Compound	Symmetry	Case	expt.	Method	Remark	Electron effective mass [m_e]
MoPF6	R-3	-	-	MGGAC	-	1.06
C4H7I2NS2	Cc	at 5 GPa	-	r2SCAN+D3(BJ)	doubtful	5.29
Kr	P63/mmc	+2% uniaxial strain along [1-100]	unstrained Kr (solid, Fm-3m): electron mass = 0.5 m_e (from Wannier series of methyl iodide impurity, impurity absorption spectra)	HSE06+D3	-	0.53
SOI2	P21/m	-	-	PBEsol+D3	-	0.87
Tl2NiCl5	I4mm	-	-	r2SCAN	-	1.91
BaSr2Ti3O9	P-3m1	+1.6% biaxial strain in the (0001) plane	-	mBJ	-	0.82
Na6AsPS8	Pm	-2% uniaxial strain along [001]	-	PBEsol	doubtful	1.88
half-Heusler TiPtGe	-	-0.75% uniaxial strain along [110]	-	LDA	doubtful	0.50
Pb2Zn5S5Se2	R3m	-	-	SG4	-	0.83
pre-perovskite PbTiO3	-	at 20 GPa	-	PBEsol	-	0.95
CS14	R-3m	at 2 GPa	-	r2SCAN+D3(BJ)	doubtful	0.51
Sr2CdZnO2S2	P3m1	-	-	LAK	-	0.30